Computed values

(100) Sn2Ge3C surface (space group No. 44), 5.8-Å-thick slab
functional: DFT-LDA
electronic DOS in a window of about ±0.2 eV centered on the Fermi energy: 0.315 states/eV per atom

Bi2Pd (space group Fm-3m), (110) surface, 7.2 Å film
functional: DFT-LDA
work function Φ: 4.3 eV

CdI2-type CaI2 (space group P-3m1)
functional: rVV10
V/N: 40 A^3/atom

Mg4Zn3 (space group R-3), Li substituting for Mg (next to 8 Mg and 6 Zn), 1 in 16
functional: EV93
electronic DOS in a window of about ±0.4 eV centered on the Fermi energy: 0.297 states/eV per atom